Simulation summary

Formula, Space group, Case, Theory, Remark, Result
ordered Hf0.5Zr0.5O2, "Pc, monoclinic", "defect pair of C incorporated on the O sublattice and Sc incorporated on the Hf sublattice, polar orthorhombic phase, Hf and Zr in alternate (001) planes, charge 0, spin 1/2, on the O site with 2 Hf and 1 Zr at a mean 2.11 Å, about C1 symmetry, nucleus: Sc with 6 O at 2.03 to 2.28 Å and 1 C at 2.26 Å, part of the defect, 2.26 Å from the atom with the most spin", HSE06 hybrid DFT, not checked against measurements; this charge is never the stable one, scandium-45 quadrupole coupling constant (QCC) 23.8 MHz; asymmetry parameter of the electric-field-gradient (EFG) tensor 0.63
4H-SiC, P63mc, "Cl on C's site next to Sc on Si's site, 4H polytype, charge -1, spin 1/2, on the hexagonal site of C and the quasi-cubic site of Si, about C1 symmetry, nucleus: Sc with 3 C at 2.06 to 2.14 Å and 1 Cl at 2.33 Å, part of the defect, 3.7 Å from the atom with the most spin", PBEsol on HSE06 geometries, not checked against measurements, scandium-45 quadrupole coupling constant (QCC) -29.3 MHz